First-principles data

crystal & symmetry & method & result & observed \\
\hline
InGaAs$_{2}$ & I$\bar{4}$2d & r2SCAN & slope of E$_{g}$(T) at 300 K from lattice expansion alone -0.11 meV/K; lattice expansion contribution to the zero-point renormalization of the band gap -24 meV; ΔE$_{g}$(300 K) from thermal expansion (incl. zero-point) -41 meV & - \\
orthorhombic antiperovskite Sr$_{3}$SiO & - & r2SCAN & dE_g/dT at 300 K 0.13 meV/K; zero-point motion correction to the bandgap -23 meV; band gap renormalization at 300 K 17 meV; change in band gap from 0 to 300 K 40 meV; Tr(ε$_{∞}$)/3 11.40 & - \\
theta-Al2O3 & C2/m & r2SCAN & dE_g/dT at 300 K -0.68 meV/K; zero-point motion correction to the bandgap -782 meV; band gap renormalization at 300 K -869 meV; change in band gap from 0 to 300 K -87 meV; Tr(ε$_{∞}$)/3 3.00 & Al2O3 (amorphous): electronic permittivity = 3.2 \\
2H-MoSeS & P63mc & r2SCAN & fixed-lattice el-ph contribution to dE_g/dT at 300 K -0.17 meV/K; band gap ZPR at fixed lattice parameters -34 meV; phonon-induced band gap shift at 300 K (fixed lattice, including zero-point motion) -64 meV & - \\